Relaxed structures from a DFT study of Mg on Hf's site in a stack of monoclinic HfO2(010) between TiN(001) electrodes with 7.5 more O per nm²

They can include metastable forms and reference structures, such as a clean host or a free molecule. Learned potentials proposed many of the starting structures, and made any amorphous part.

A periodic cell (Hf55MgN60O128Ti60), relaxed in r2SCAN:
304
Lattice="10.59 0 0 3.6134 10.0883 0 0.1705 -0.6816 30.7804" pbc="T T T"
Ti 1.578 4.239 0.023
Ti 3.89 5.961 0.045
Ti 12.76 8.477 0.041
Ti 3.299 1.72 0.161
N 10.097 4.828 0.214
N 5.958 5.477 0.239
N 8.289 7.227 0.157
N 9.587 0.365 0.339
N 1.225 2.161 0.32
N 7.58 3.081 0.332
N 3.594 3.846 0.297
N 12.438 6.366 0.262
N 4.267 7.971 0.339
N 10.712 8.878 0.255
N 6.582 9.696 0.348
N 5.308 1.426 0.356
Ti 10.028 4.709 2.134
Ti 8.324 7.215 2.104
Ti 7.697 3.006 2.232
Ti 10.663 8.892 2.249
Ti 9.455 0.481 2.296
N 7.396 0.902 2.258
Ti 5.351 1.324 2.336
Ti 1.177 2.164 2.303
N 12.098 4.268 2.274
N 8.022 5.131 2.293
Ti 5.984 5.524 2.273
N 3.906 5.938 2.304
Ti 12.412 6.373 2.31
N 12.747 8.456 2.32
Ti 6.601 9.675 2.319
N 0.931 0.039 2.367
N 3.267 1.736 2.351
N 9.743 2.601 2.391
N 5.641 3.437 2.389
Ti 3.616 3.851 2.364
N 10.355 6.793 2.377
N 6.3 7.601 2.383
Ti 4.247 8.026 2.364
N 8.643 9.29 2.361
Ti 12.077 4.288 4.431
N 10.057 4.691 4.449
Ti 0.905 0.054 4.482
N 9.442 0.478 4.462
Ti 7.391 0.9 4.47
N 5.336 1.317 4.485
Ti 3.281 1.738 4.457
N 1.21 2.164 4.456
Ti 9.734 2.614 4.46
N 7.703 3.009 4.488
Ti 5.67 3.426 4.49
N 3.58 3.844 4.467
Ti 8.04 5.098 4.484
N 5.976 5.517 4.472
Ti 3.899 5.94 4.46
N 12.415 6.366 4.469
Ti 10.354 6.78 4.455
N 8.334 7.194 4.484
Ti 6.315 7.601 4.496
N 4.223 8.037 4.476
Ti 12.72 8.45 4.45
N 10.69 8.874 4.457
Ti 8.664 9.27 4.483
N 6.592 9.714 4.484
N 12.089 4.279 6.541
N 12.75 8.443 6.547
N 8.651 9.286 6.55
N 0.92 0.05 6.586
Ti 9.432 0.462 6.612
N 3.253 1.756 6.566
Ti 1.202 2.207 6.637
N 9.75 2.596 6.576
N 5.645 3.429 6.615
Ti 3.545 3.861 6.584
N 8.04 5.094 6.561
Ti 5.985 5.515 6.65
N 3.895 5.943 6.617
N 10.369 6.755 6.635
N 6.301 7.609 6.65
Ti 4.189 8.018 6.579
Ti 6.62 9.713 6.635
N 7.384 0.891 6.683
Ti 5.317 1.312 6.655
Ti 7.734 2.991 6.705
Ti 12.404 6.362 6.685
Ti 10.697 8.877 6.75
Ti 8.368 7.175 6.815
Ti 10.074 4.67 6.866
N 9.477 0.336 8.591
N 5.152 1.453 8.601
N 1.22 2.154 8.587
N 3.535 3.921 8.602
N 4.223 8.023 8.636
N 10.822 8.821 8.624
N 6.574 9.701 8.618
N 7.665 2.975 8.683
N 5.915 5.531 8.654
N 12.457 6.416 8.7
N 8.301 7.123 8.736
Ti 0.886 0.04 8.777
N 10.126 4.666 8.81
Ti 5.636 3.401 8.893
Ti 3.935 5.923 8.918
Ti 6.259 7.655 8.965
Ti 7.508 0.857 9.057
Ti 3.127 1.965 9.184
Ti 12.752 8.35 9.301
Ti 10.253 6.847 9.397
Ti 9.793 2.568 9.559
Ti 12.117 4.252 9.602
Ti 8.326 9.826 9.719
Ti 8.058 4.974 9.758
O 1.03 0.358 10.514
O 6.421 0.364 10.484
O 8.655 1.299 10.617
O 2.718 3.035 10.692
O 5.573 3.321 10.666
O 3.717 0.826 10.78
O 10.886 3.059 10.835
O 3.944 5.856 10.805
O 11.292 7.821 10.819
O 6.052 7.945 10.814
O 9.314 6.148 10.903
O 8.606 3.716 10.977
O 11.977 5.32 11.014
O 13.623 8.396 11.017
O 6.891 5.541 11.088
O 8.559 8.603 11.12
Hf 5.148 4.769 12.015
Hf 4.795 9.109 11.953
Mg 10.322 4.69 12.069
Hf 10.274 9.187 12.078
Hf 12.802 6.812 12.205
Hf 7.619 7.051 12.255
Hf 2.985 1.936 12.403
Hf 8.356 2.163 12.421
O 1.467 0.764 13.049
O 6.827 0.89 13.034
O 4.44 3.259 13.277
O 11.352 5.895 13.335
O 6.062 6 13.302
O 3.476 5.669 13.431
O 6.365 8.44 13.398
O 11.689 8.381 13.392
O 1.863 3.209 13.547
O 9.736 3.333 13.461
O 7.075 3.375 13.482
O 3.674 8.218 13.46
O 9.054 8.328 13.51
O 9.406 0.832 13.621
O 8.637 5.847 13.623
O 4.133 0.812 13.682
Hf 5.727 1.976 14.419
Hf 11.011 1.972 14.432
Hf 10.238 6.95 14.552
Hf 4.924 7.015 14.574
Hf 3.065 4.204 14.899
Hf 8.379 4.244 14.918
Hf 7.607 9.274 14.91
Hf 12.895 9.277 14.884
O 0.386 0.239 15.585
O 5.7 0.266 15.592
O 4.728 5.308 15.669
O 10.007 5.319 15.75
O 1.654 2.84 16.018
O 4.305 2.838 15.956
O 6.957 2.85 15.979
O 9.614 2.829 16.02
O 6.153 7.914 15.973
O 11.457 7.915 15.97
O 3.493 7.889 16.053
O 8.784 7.908 16.081
O 8.331 0.265 16.342
O 7.392 5.347 16.32
O 12.699 5.339 16.28
O 3.035 0.263 16.361
Hf 5.744 4.234 17.054
Hf 11.037 4.215 17.078
Hf 4.921 9.296 17.068
Hf 10.22 9.288 17.058
Hf 3.05 1.975 17.484
Hf 8.347 1.97 17.487
Hf 7.52 7.017 17.516
Hf 12.806 7.012 17.505
O 1.334 0.916 18.18
O 6.629 0.912 18.181
O 5.807 5.945 18.214
O 11.124 5.938 18.227
O 4.478 3.35 18.515
O 9.772 3.352 18.548
O 1.836 3.359 18.629
O 7.127 3.363 18.615
O 3.657 8.404 18.561
O 6.304 8.407 18.608
O 8.959 8.408 18.573
O 11.602 8.402 18.61
O 3.167 5.941 18.945
O 3.974 0.913 18.975
O 9.273 0.904 18.97
O 8.462 5.943 18.953
Hf 5.7 1.967 19.644
Hf 4.874 7.015 19.648
Hf 10.993 1.963 19.654
Hf 10.173 7.014 19.653
Hf 3.109 4.23 20.083
Hf 8.401 4.226 20.086
Hf 7.583 9.274 20.08
Hf 12.873 9.272 20.086
O 0.395 0.24 20.769
O 5.687 0.251 20.775
O 4.814 5.307 20.803
O 10.106 5.302 20.806
O 1.677 2.833 21.137
O 6.969 2.839 21.134
O 6.15 7.876 21.122
O 11.445 7.875 21.132
O 4.325 2.842 21.181
O 9.617 2.832 21.182
O 3.504 7.892 21.228
O 8.8 7.894 21.213
O 7.454 5.3 21.531
O 12.757 5.295 21.529
O 3.036 0.235 21.562
O 8.328 0.238 21.56
Hf 5.761 4.232 22.228
Hf 11.052 4.22 22.221
Hf 4.934 9.265 22.248
Hf 10.224 9.272 22.248
Hf 3.061 1.949 22.66
Hf 8.349 1.948 22.671
Hf 7.538 7.022 22.668
Hf 12.833 7.006 22.677
O 1.338 0.886 23.38
O 6.628 0.887 23.402
O 5.884 5.896 23.476
O 11.185 5.881 23.454
O 4.491 3.352 23.69
O 9.779 3.35 23.677
O 6.331 8.403 23.733
O 8.975 8.404 23.745
O 1.828 3.322 23.767
O 7.115 3.324 23.77
O 3.681 8.403 23.783
O 11.621 8.387 23.758
O 8.572 5.925 24.024
O 9.264 0.893 24.144
O 3.263 5.929 24.06
O 3.983 0.918 24.152
Hf 10.973 1.958 24.825
Hf 4.915 7.033 24.842
Hf 10.212 7.006 24.813
Hf 5.68 1.969 24.856
Hf 3.057 4.225 25.163
Hf 8.331 4.261 25.164
Hf 7.543 9.294 25.297
Hf 12.857 9.265 25.311
O 5.559 0.318 26.117
O 10.832 0.333 26.053
O 9.539 2.953 26.228
O 11.497 7.88 26.25
O 6.146 7.996 26.213
O 1.623 2.795 26.337
O 6.896 2.875 26.336
O 4.301 3.013 26.284
O 9.822 5.494 26.269
O 4.496 5.554 26.299
O 8.828 7.936 26.302
O 7.196 5.342 26.405
O 12.465 5.251 26.4
O 3.547 7.968 26.454
O 8.146 0.284 26.69
O 2.882 0.374 26.666
Hf 10.255 9.116 27.33
Hf 4.991 9.279 27.348
Hf 10.981 4.156 27.515
Hf 5.703 4.404 27.584
Hf 8.308 2.07 27.671
Hf 2.816 6.453 27.724
Hf 8.296 6.501 27.736
Hf 3.168 2.108 27.787
O 10.025 2.621 28.615
O 11.664 5.693 28.649
O 4.93 2.801 28.712
O 6.595 5.916 28.714
O 9.949 7.481 28.745
O 0.618 0.295 28.943
O 1.925 3.284 28.912
O 7.254 3.4 28.917
O 9.238 5.039 28.855
O 4.042 5.341 28.898
O 7.671 8.125 28.903
O 13.004 7.914 29.045
O 5.248 8.175 29.044
O 6.315 -0.171 29.122
O 3.304 0.746 29.197
O 8.524 0.786 29.235
Ti 10.234 1.39 30.03
Ti 10.577 6.122 30.131
Ti 6.423 7.057 30.245
Ti 8.88 8.594 30.216
Ti 8.202 4.336 30.423
Ti 5.77 2.823 30.455
Ti 4.813 9.271 30.552
Ti 7.474 0.287 30.694

A periodic cell (Hf55MgN60O128Ti60), relaxed in r2SCAN:
304
Lattice="10.59 0 0 3.6134 10.0883 0 0.1705 -0.6816 30.7804" pbc="T T T"
Ti 1.543 4.263 0.024
Ti 3.852 5.987 0.042
Ti 12.714 8.503 0.043
Ti 3.266 1.747 0.168
N 10.061 4.866 0.22
N 5.922 5.519 0.237
N 8.254 7.247 0.157
N 9.569 0.378 0.342
N 1.189 2.187 0.323
N 7.526 3.119 0.344
N 3.556 3.874 0.304
N 12.398 6.392 0.263
N 4.231 7.991 0.346
N 10.678 8.909 0.262
N 5.27 1.458 0.355
N 6.548 9.711 0.351
Ti 9.989 4.741 2.141
Ti 8.286 7.245 2.106
Ti 7.657 3.042 2.24
Ti 9.419 0.515 2.287
N 7.359 0.936 2.254
Ti 5.307 1.359 2.344
Ti 1.141 2.198 2.305
N 12.058 4.299 2.28
N 7.981 5.166 2.302
Ti 5.942 5.561 2.282
N 3.864 5.968 2.314
Ti 12.373 6.401 2.314
N 12.707 8.488 2.324
Ti 10.625 8.924 2.258
Ti 6.563 9.702 2.324
N 0.892 0.069 2.376
N 3.227 1.769 2.352
N 9.704 2.634 2.4
N 5.599 3.475 2.396
Ti 3.575 3.885 2.369
N 10.313 6.827 2.388
N 6.26 7.631 2.388
Ti 4.2 8.056 2.37
N 8.602 9.323 2.365
Ti 12.036 4.324 4.441
Ti 0.861 0.09 4.482
N 9.401 0.516 4.462
Ti 7.348 0.94 4.466
N 5.296 1.354 4.476
Ti 3.239 1.774 4.459
N 1.168 2.198 4.466
Ti 9.698 2.65 4.467
N 7.663 3.05 4.495
Ti 5.626 3.47 4.497
N 3.536 3.88 4.481
N 10.016 4.727 4.45
Ti 8 5.136 4.491
N 5.93 5.554 4.481
Ti 3.848 5.973 4.47
N 12.37 6.402 4.478
Ti 10.316 6.81 4.461
N 8.291 7.232 4.492
Ti 6.268 7.634 4.501
N 4.178 8.071 4.484
Ti 12.676 8.486 4.452
N 10.647 8.911 4.464
Ti 8.623 9.299 4.481
N 6.547 9.749 4.483
N 0.877 0.084 6.583
Ti 9.384 0.498 6.625
Ti 5.282 1.351 6.624
N 3.219 1.784 6.581
N 9.711 2.633 6.598
N 5.608 3.466 6.624
Ti 3.494 3.894 6.623
N 12.044 4.318 6.551
N 7.991 5.149 6.573
N 3.839 5.98 6.629
N 6.249 7.649 6.644
Ti 4.138 8.059 6.594
N 12.693 8.502 6.556
N 8.602 9.34 6.552
Ti 6.577 9.755 6.611
N 7.347 0.935 6.657
Ti 1.162 2.242 6.655
Ti 7.696 3.026 6.703
Ti 5.942 5.558 6.672
Ti 12.348 6.417 6.728
N 10.317 6.804 6.658
Ti 10.651 8.931 6.719
Ti 8.32 7.236 6.821
Ti 10.026 4.715 6.91
N 9.437 0.4 8.594
N 5.2 1.422 8.595
N 1.181 2.134 8.598
N 3.523 3.927 8.622
N 5.834 5.584 8.647
N 4.18 8.065 8.64
N 6.545 9.73 8.623
N 7.664 2.99 8.697
N 12.403 6.581 8.679
N 8.276 7.407 8.742
N 10.654 8.923 8.655
Ti 0.87 0.076 8.789
N 10.028 4.696 8.807
Ti 5.565 3.433 8.882
Ti 3.877 5.933 8.93
Ti 6.201 7.707 8.973
Ti 7.368 0.894 9.098
Ti 3.229 1.756 9.213
Ti 12.7 8.429 9.335
Ti 10.247 6.86 9.385
Ti 9.723 2.461 9.469
Ti 8.486 9.561 9.527
Ti 12.107 4.003 9.724
Ti 8.088 4.851 9.829
O 0.968 0.347 10.533
O 6.348 0.38 10.553
O 8.598 1.268 10.62
O 3.76 0.733 10.731
O 2.746 2.94 10.716
O 5.556 3.331 10.651
O 10.836 3.013 10.801
O 3.922 5.871 10.825
O 11.269 7.821 10.811
O 6.031 7.932 10.824
O 9.302 6.123 10.873
O 8.591 3.663 11.033
O 11.979 5.285 10.97
O 13.591 8.396 11.031
O 6.876 5.535 11.076
O 8.554 8.568 11.14
Hf 5.14 4.761 12.018
Hf 4.789 9.086 11.958
Mg 10.323 4.671 12.077
Hf 10.254 9.167 12.098
Hf 12.819 6.761 12.177
Hf 7.63 7.017 12.255
Hf 3.095 1.823 12.386
Hf 8.415 2.083 12.462
O 1.551 0.702 13.058
O 6.903 0.828 13.102
O 4.508 3.206 13.273
O 11.395 5.84 13.33
O 6.1 5.935 13.326
O 3.507 5.62 13.415
O 11.7 8.334 13.392
O 6.383 8.383 13.418
O 1.947 3.127 13.532
O 7.146 3.305 13.508
O 9.8 3.28 13.466
O 3.695 8.162 13.457
O 9.069 8.274 13.527
O 9.499 0.758 13.593
O 8.693 5.788 13.589
O 4.228 0.735 13.675
Hf 5.777 1.94 14.443
Hf 11.083 1.926 14.422
Hf 10.282 6.91 14.543
Hf 4.961 6.979 14.575
Hf 3.101 4.155 14.886
Hf 8.425 4.208 14.921
Hf 7.642 9.222 14.928
Hf 12.926 9.227 14.881
O 0.42 0.197 15.586
O 5.721 0.23 15.626
O 4.759 5.27 15.668
O 10.047 5.286 15.746
O 1.689 2.805 16.014
O 4.34 2.798 15.956
O 6.992 2.817 15.999
O 9.652 2.792 16.02
O 6.182 7.875 15.987
O 11.489 7.876 15.971
O 3.524 7.851 16.052
O 8.82 7.863 16.086
O 8.363 0.233 16.332
O 2.145 5.298 16.275
O 7.429 5.313 16.319
O 3.06 0.232 16.357
Hf 5.776 4.206 17.057
Hf 11.071 4.179 17.075
Hf 4.95 9.264 17.07
Hf 10.257 9.251 17.065
Hf 3.083 1.942 17.484
Hf 8.382 1.938 17.487
Hf 7.552 6.983 17.521
Hf 12.838 6.971 17.501
O 1.368 0.885 18.184
O 6.673 0.874 18.194
O 5.839 5.913 18.219
O 11.154 5.903 18.227
O 4.509 3.321 18.516
O 9.804 3.323 18.549
O 1.869 3.328 18.628
O 7.16 3.332 18.621
O 3.687 8.373 18.562
O 6.337 8.376 18.614
O 8.99 8.378 18.578
O 11.637 8.365 18.614
O 3.2 5.91 18.945
O 4.01 0.882 18.972
O 9.309 0.872 18.969
O 8.494 5.913 18.956
Hf 5.733 1.94 19.643
Hf 4.904 6.989 19.65
Hf 11.024 1.937 19.654
Hf 10.205 6.984 19.654
Hf 3.137 4.204 20.085
Hf 8.429 4.198 20.089
Hf 7.611 9.248 20.084
Hf 12.902 9.245 20.087
O 0.422 0.215 20.771
O 5.712 0.227 20.78
O 4.839 5.284 20.806
O 10.133 5.278 20.809
O 1.702 2.813 21.139
O 6.994 2.816 21.139
O 6.175 7.854 21.127
O 11.47 7.853 21.136
O 4.351 2.818 21.182
O 9.644 2.806 21.184
O 3.531 7.868 21.23
O 8.827 7.868 21.215
O 2.193 5.273 21.532
O 7.479 5.277 21.534
O 3.06 0.214 21.563
O 8.355 0.215 21.563
Hf 5.785 4.212 22.23
Hf 11.076 4.199 22.225
Hf 4.958 9.246 22.251
Hf 10.249 9.252 22.25
Hf 3.081 1.932 22.659
Hf 8.37 1.928 22.671
Hf 7.56 7.004 22.667
Hf 12.854 6.989 22.678
O 1.356 0.87 23.381
O 6.649 0.87 23.403
O 5.905 5.879 23.479
O 11.207 5.863 23.458
O 4.507 3.339 23.69
O 9.797 3.335 23.679
O 6.354 8.385 23.737
O 8.997 8.389 23.746
O 1.847 3.304 23.77
O 7.134 3.305 23.772
O 3.702 8.388 23.787
O 11.644 8.369 23.767
O 8.596 5.911 24.024
O 3.285 5.915 24.06
O 4.004 0.903 24.151
O 9.281 0.878 24.15
Hf 10.989 1.945 24.826
Hf 4.935 7.017 24.844
Hf 10.233 6.993 24.817
Hf 5.695 1.955 24.853
Hf 3.07 4.217 25.165
Hf 8.344 4.252 25.163
Hf 7.565 9.283 25.297
Hf 12.876 9.255 25.319
O 5.584 0.307 26.114
O 10.857 0.32 26.052
O 9.543 2.941 26.23
O 6.168 7.983 26.218
O 1.625 2.787 26.344
O 6.895 2.871 26.339
O 4.306 3.001 26.284
O 4.504 5.544 26.297
O 9.827 5.486 26.271
O 8.849 7.931 26.302
O 11.519 7.866 26.265
O 12.472 5.24 26.402
O 7.201 5.334 26.4
O 3.566 7.962 26.46
O 8.169 0.276 26.706
O 2.906 0.368 26.667
Hf 10.271 9.11 27.34
Hf 5.016 9.27 27.347
Hf 10.979 4.152 27.514
Hf 5.702 4.398 27.579
Hf 8.3 2.074 27.675
Hf 2.794 6.467 27.724
Hf 8.283 6.508 27.73
Hf 3.159 2.112 27.788
O 10.012 2.631 28.623
O 11.642 5.699 28.644
O 4.906 2.818 28.723
O 6.579 5.919 28.704
O 9.929 7.489 28.749
O 0.602 0.283 28.933
O 1.912 3.292 28.915
O 7.239 3.411 28.915
O 9.216 5.05 28.856
O 4.016 5.362 28.905
O 7.646 8.133 28.895
O 12.962 7.928 29.045
O 5.226 8.163 29.047
O 6.282 -0.161 29.119
O 3.267 0.755 29.204
O 8.489 0.813 29.257
Ti 10.229 1.375 30.011
Ti 10.554 6.127 30.129
Ti 6.4 7.04 30.248
Ti 8.847 8.607 30.205
Ti 8.173 4.358 30.421
Ti 5.735 2.855 30.469
Ti 4.797 9.257 30.552
Ti 7.422 0.321 30.709

A periodic cell (Hf55MgN60O128Ti60), relaxed in r2SCAN:
304
Lattice="10.59 0 0 3.6134 10.0883 0 0.1705 -0.6816 30.7804" pbc="T T T"
Ti 1.56 4.264 0.021
Ti 3.867 5.987 0.041
Ti 12.733 8.502 0.039
Ti 3.283 1.751 0.164
N 10.077 4.867 0.217
N 5.94 5.518 0.234
N 8.271 7.246 0.154
N 9.585 0.378 0.338
N 1.206 2.188 0.319
N 7.548 3.119 0.339
N 3.574 3.874 0.299
N 12.414 6.393 0.26
N 4.249 7.992 0.342
N 10.694 8.909 0.258
N 6.566 9.711 0.347
N 5.289 1.462 0.351
Ti 10.009 4.743 2.138
Ti 8.304 7.247 2.104
Ti 7.676 3.044 2.234
Ti 9.437 0.516 2.284
N 7.377 0.937 2.251
Ti 5.327 1.361 2.339
N 3.246 1.771 2.347
Ti 1.159 2.199 2.303
N 12.076 4.301 2.276
N 7.999 5.168 2.301
Ti 5.962 5.561 2.273
N 3.884 5.969 2.308
Ti 12.39 6.402 2.314
N 12.725 8.489 2.321
Ti 10.644 8.925 2.256
Ti 6.582 9.705 2.318
N 0.91 0.071 2.37
N 9.722 2.635 2.395
N 5.619 3.477 2.393
Ti 3.591 3.888 2.367
N 10.331 6.827 2.385
N 6.279 7.632 2.385
Ti 4.219 8.057 2.368
N 8.621 9.324 2.36
Ti 12.055 4.326 4.437
Ti 0.88 0.09 4.478
N 9.42 0.516 4.459
Ti 7.368 0.942 4.462
N 5.316 1.357 4.473
Ti 3.261 1.776 4.453
N 1.188 2.2 4.459
Ti 9.713 2.654 4.463
N 7.682 3.051 4.492
Ti 5.647 3.472 4.493
N 3.557 3.881 4.476
N 10.034 4.728 4.451
Ti 8.021 5.134 4.489
N 5.95 5.556 4.478
Ti 3.867 5.976 4.465
N 12.389 6.403 4.476
Ti 10.335 6.812 4.459
N 8.31 7.235 4.49
Ti 6.288 7.635 4.497
N 4.198 8.072 4.478
Ti 12.695 8.483 4.45
N 10.666 8.912 4.461
Ti 8.643 9.305 4.478
N 6.567 9.752 4.478
N 8.623 9.35 6.542
N 0.897 0.087 6.579
Ti 9.408 0.502 6.622
Ti 5.3 1.354 6.629
N 3.239 1.791 6.571
Ti 1.184 2.239 6.64
N 9.731 2.63 6.585
N 5.628 3.472 6.624
Ti 3.516 3.899 6.612
N 12.064 4.318 6.556
N 8.013 5.149 6.574
N 3.86 5.984 6.618
N 6.267 7.655 6.638
Ti 4.157 8.061 6.58
N 12.714 8.496 6.56
Ti 6.595 9.764 6.606
N 7.368 0.935 6.657
Ti 7.716 3.024 6.715
Ti 5.968 5.559 6.681
Ti 12.367 6.412 6.712
N 10.336 6.801 6.669
Ti 10.675 8.934 6.715
Ti 8.339 7.245 6.818
Ti 10.047 4.708 6.901
N 9.464 0.393 8.594
N 5.204 1.441 8.59
N 1.211 2.145 8.589
N 3.524 3.944 8.618
N 5.843 5.603 8.635
N 4.19 8.07 8.637
N 10.702 8.912 8.649
N 6.558 9.745 8.614
N 7.67 2.977 8.695
N 12.42 6.522 8.691
N 8.288 7.475 8.718
Ti 0.892 0.072 8.78
N 10.105 4.648 8.813
Ti 5.606 3.431 8.887
Ti 3.902 5.961 8.927
Ti 6.23 7.713 8.956
Ti 7.419 0.897 9.094
Ti 3.217 1.801 9.213
Ti 12.736 8.426 9.315
Ti 10.275 6.892 9.364
Ti 9.793 2.468 9.507
Ti 8.483 9.585 9.53
Ti 12.139 4.113 9.592
Ti 8.175 4.853 9.913
O 1.016 0.349 10.528
O 6.373 0.383 10.532
O 8.63 1.257 10.633
O 3.771 0.748 10.733
O 2.74 2.956 10.683
O 5.553 3.325 10.653
O 10.896 2.98 10.806
O 3.962 5.909 10.822
O 9.287 6.173 10.811
O 11.294 7.811 10.809
O 6.058 7.93 10.812
O 8.618 3.627 11.047
O 12.062 5.253 10.996
O 13.612 8.422 11.02
O 6.889 5.511 11.082
O 8.562 8.59 11.138
Hf 4.817 9.085 11.948
Hf 5.14 4.764 12.013
Hf 10.266 9.173 12.082
Hf 12.842 6.8 12.169
Hf 7.65 7.009 12.248
Hf 3.086 1.83 12.348
Mg 10.96 4.29 12.328
Hf 8.403 2.08 12.466
O 1.549 0.715 13.062
O 6.881 0.836 13.091
O 4.469 3.205 13.267
O 6.099 5.943 13.311
O 3.519 5.62 13.402
O 11.461 5.856 13.385
O 3.699 8.161 13.443
O 11.703 8.342 13.381
O 6.389 8.386 13.407
O 1.859 3.194 13.453
O 7.129 3.314 13.502
O 9.785 3.251 13.505
O 9.079 8.294 13.517
O 9.48 0.749 13.612
O 4.199 0.751 13.68
O 8.653 5.835 13.655
Hf 5.76 1.941 14.438
Hf 11.069 1.883 14.447
Hf 10.267 6.907 14.536
Hf 4.963 6.976 14.565
Hf 3.095 4.162 14.869
Hf 8.414 4.217 14.917
Hf 7.642 9.222 14.915
Hf 12.915 9.207 14.885
O 0.415 0.172 15.59
O 5.719 0.232 15.618
O 4.755 5.259 15.65
O 10.053 5.272 15.74
O 4.33 2.8 15.947
O 1.697 2.793 15.974
O 6.986 2.814 15.994
O 9.654 2.779 16.033
O 3.522 7.832 16.046
O 6.184 7.868 15.979
O 11.485 7.869 15.968
O 8.821 7.863 16.084
O 8.36 0.225 16.332
O 2.152 5.282 16.279
O 7.427 5.305 16.33
O 3.058 0.222 16.353
Hf 5.77 4.202 17.053
Hf 11.071 4.167 17.07
Hf 4.954 9.247 17.075
Hf 10.253 9.248 17.06
Hf 3.085 1.932 17.477
Hf 8.377 1.934 17.485
Hf 7.551 6.98 17.517
Hf 12.833 6.962 17.498
O 1.363 0.881 18.171
O 6.666 0.87 18.19
O 5.829 5.913 18.21
O 11.147 5.895 18.218
O 4.507 3.314 18.511
O 1.869 3.318 18.612
O 7.156 3.328 18.618
O 9.802 3.32 18.551
O 3.684 8.365 18.557
O 6.334 8.371 18.611
O 8.988 8.374 18.575
O 11.634 8.358 18.609
O 3.193 5.905 18.944
O 4.006 0.876 18.966
O 9.305 0.867 18.966
O 8.488 5.91 18.956
Hf 5.731 1.936 19.641
Hf 11.021 1.93 19.648
Hf 4.901 6.982 19.649
Hf 10.203 6.979 19.649
Hf 3.135 4.196 20.079
Hf 8.428 4.193 20.085
Hf 7.611 9.243 20.081
Hf 12.899 9.239 20.083
O 0.422 0.208 20.763
O 5.71 0.223 20.776
O 4.838 5.275 20.799
O 10.133 5.272 20.804
O 1.703 2.808 21.129
O 6.994 2.811 21.135
O 6.175 7.849 21.122
O 11.469 7.848 21.131
O 4.351 2.812 21.177
O 9.645 2.8 21.181
O 3.531 7.862 21.225
O 8.828 7.864 21.211
O 2.194 5.267 21.527
O 7.48 5.272 21.531
O 3.06 0.209 21.558
O 8.355 0.21 21.559
Hf 5.786 4.207 22.227
Hf 11.077 4.194 22.22
Hf 4.958 9.242 22.247
Hf 10.25 9.248 22.247
Hf 3.083 1.927 22.655
Hf 8.372 1.924 22.668
Hf 7.561 6.998 22.664
Hf 12.855 6.983 22.674
O 1.356 0.867 23.374
O 6.65 0.866 23.398
O 5.906 5.875 23.473
O 11.207 5.859 23.452
O 4.509 3.334 23.685
O 9.799 3.332 23.674
O 6.356 8.382 23.732
O 8.998 8.385 23.742
O 1.849 3.3 23.764
O 7.136 3.302 23.768
O 3.704 8.384 23.781
O 11.646 8.365 23.761
O 8.597 5.907 24.021
O 4.005 0.899 24.147
O 9.283 0.875 24.145
O 3.286 5.91 24.055
Hf 10.992 1.942 24.822
Hf 4.937 7.015 24.839
Hf 10.236 6.99 24.813
Hf 5.698 1.953 24.85
Hf 3.073 4.212 25.161
Hf 8.348 4.247 25.16
Hf 7.567 9.28 25.293
Hf 12.879 9.251 25.315
O 10.86 0.317 26.047
O 5.586 0.304 26.11
O 9.55 2.937 26.226
O 6.171 7.981 26.212
O 1.632 2.784 26.337
O 6.902 2.867 26.334
O 4.312 2.997 26.279
O 4.509 5.54 26.292
O 9.834 5.482 26.266
O 8.852 7.928 26.297
O 11.521 7.865 26.258
O 12.479 5.239 26.398
O 7.208 5.332 26.398
O 3.57 7.958 26.454
O 8.173 0.273 26.701
O 2.91 0.364 26.664
Hf 10.275 9.108 27.335
Hf 5.018 9.268 27.343
Hf 10.987 4.151 27.511
Hf 5.709 4.399 27.576
Hf 8.308 2.07 27.673
Hf 2.805 6.462 27.721
Hf 8.294 6.504 27.728
Hf 3.168 2.109 27.785
O 10.021 2.63 28.619
O 11.655 5.697 28.642
O 4.917 2.815 28.716
O 6.59 5.918 28.702
O 9.942 7.487 28.744
O 0.617 0.287 28.93
O 1.923 3.291 28.91
O 7.249 3.409 28.911
O 9.23 5.048 28.851
O 4.031 5.36 28.9
O 7.66 8.131 28.892
O 12.98 7.926 29.041
O 5.241 8.165 29.043
O 6.296 -0.162 29.116
O 3.284 0.754 29.202
O 8.504 0.808 29.252
Ti 10.243 1.377 30.011
Ti 10.569 6.128 30.128
Ti 6.415 7.043 30.245
Ti 8.862 8.606 30.203
Ti 8.19 4.357 30.418
Ti 5.752 2.853 30.462
Ti 4.814 9.26 30.549
Ti 7.439 0.317 30.705
